NpScK2Te4 (P2/m, #10)
functional: HSE06
calculated smallest direct gap: 1.44 eV

SnNiF4 (C2/c, #15)
functional: HSE06
calculated smallest direct gap: 4.97 eV
bandgap calculated with spin–orbit coupling (SOC): 4.87 eV

TlHgGaF6 (P312)
functional: HSE06
calculated smallest direct gap: 4.16 eV
bandgap calculated with spin–orbit coupling (SOC): 3.87 eV
calculated smallest direct gap including spin–orbit coupling (SOC): 4.14 eV

CrSc2Tl3Se6 (C2/m, #12)
functional: HSE06
calculated smallest direct gap: 0.79 eV
bandgap calculated with spin–orbit coupling (SOC): 0.50 eV

Ag4K2S3 (C2/m, #12)
functional: HSE06
calculated smallest direct gap: 0.88 eV
bandgap calculated with spin–orbit coupling (SOC): 0.87 eV

RbK3S2O8 (P-3m1, #164)
functional: HSE06
calculated smallest direct gap: 6.20 eV
bandgap calculated with spin–orbit coupling (SOC): 6.19 eV

GePO3F (P21/c)
functional: HSE06
calculated smallest direct gap: 5.41 eV
bandgap calculated with spin–orbit coupling (SOC): 5.41 eV

BaV2O4(SeO3)2·H2O (P21/c, #14)
functional: r²SCAN
calculated smallest direct gap: 1.73 eV

Cr4Bi3YO12 (Pm, #6)
functional: HSE06
calculated smallest direct gap: 3.92 eV
bandgap calculated with spin–orbit coupling (SOC): 3.42 eV

Sn2CaSrS4 (P2/m, #10)
functional: HSE06
calculated smallest direct gap: 1.76 eV
bandgap calculated with spin–orbit coupling (SOC): 1.72 eV
calculated smallest direct gap including spin–orbit coupling (SOC): 1.72 eV

CuAgF5 (P-1, #2)
functional: HSE06
calculated smallest direct gap: 2.15 eV

SiSeBr (P2/m, #10)
functional: HSE06
calculated smallest direct gap: 2.91 eV
bandgap calculated with spin–orbit coupling (SOC): 2.77 eV

Rb3Sr2US6 (C2/m)
functional: HSE06
calculated smallest direct gap: 2.89 eV

BiCaNaBr6 (P-31c, #163)
functional: HSE06
calculated smallest direct gap: 4.57 eV
bandgap calculated with spin–orbit coupling (SOC): 3.37 eV
calculated smallest direct gap including spin–orbit coupling (SOC): 3.41 eV

InSbS (Cm, #8)
functional: HSE06
calculated smallest direct gap: 1.42 eV
bandgap calculated with spin–orbit coupling (SOC): 1.21 eV
calculated smallest direct gap including spin–orbit coupling (SOC): 1.35 eV

ZrTaN3 (Pnma)
functional: HSE06
calculated smallest direct gap: 0.47 eV
bandgap calculated with spin–orbit coupling (SOC): 0.48 eV
calculated smallest direct gap including spin–orbit coupling (SOC): 0.48 eV

RbKYb2P2 (P4mm)
functional: HSE06
calculated smallest direct gap: 1.59 eV
bandgap calculated with spin–orbit coupling (SOC): 1.05 eV
calculated smallest direct gap including spin–orbit coupling (SOC): 1.09 eV

silver bismuth tungstate (C2/m, #12)
functional: HSE06
calculated smallest direct gap: 3.99 eV
bandgap calculated with spin–orbit coupling (SOC): 3.36 eV
calculated smallest direct gap including spin–orbit coupling (SOC): 3.50 eV

Rb3AcB2O6 (P-3m1, #164)
functional: HSE06
calculated smallest direct gap: 4.34 eV
bandgap calculated with spin–orbit coupling (SOC): 4.35 eV
calculated smallest direct gap including spin–orbit coupling (SOC): 4.35 eV

RuSbAs (Pmn21, #31)
functional: GW (G₀W₀@r2SCAN)
calculated smallest direct gap: 0.96 eV
quasiparticle weight at the valence band maximum: 0.75
Z_CBM: 0.74
bandgap calculated with spin–orbit coupling (SOC): 0.59 eV
calculated smallest direct gap including spin–orbit coupling (SOC): 0.94 eV

ordered In0.5Al0.5Se (P-1, #2)
functional: HSE06
calculated smallest direct gap: 1.58 eV
bandgap calculated with spin–orbit coupling (SOC): 1.03 eV

Cs2RbGa9 (I-4m2)
functional: HSE06
calculated smallest direct gap: 0.75 eV
bandgap calculated with spin–orbit coupling (SOC): 0.52 eV

AuRb2HCl6 (I4/mmm, #139)
functional: HSE06
calculated smallest direct gap: 2.68 eV
bandgap calculated with spin–orbit coupling (SOC): 2.64 eV
calculated smallest direct gap including spin–orbit coupling (SOC): 2.69 eV

Cs3Mo2I9 (P63/mmc)
functional: HSE06
calculated smallest direct gap: 2.74 eV